[DFT (r2SCAN)] baddeleyite-type hafnia, defect pair of a sulfur atom occupying an oxygen lattice site and interstitial copper, -1 charge state, on the oxygen site with 3 hafnium neighbors between 2.04 and 2.14 Å: Bader effective charge of an individual O atom at a distance of 2.9 Å from the defect center = -1.30 e, Bader effective charge of an individual O atom at a distance of 3.0 Å from the defect center = -1.37 e, avg. Bader charge (2 O sites, 3.2 Å from defect center) = -1.28 e, Bader effective charge of an individual O atom at a distance of 3.3 Å from the defect center = -1.33 e, Bader effective charge of an individual Hf atom at a distance of 3.5 Å from the defect center = 2.59 e, Bader effective charge of an individual Hf atom at a distance of 3.6 Å from the defect center = 2.54 e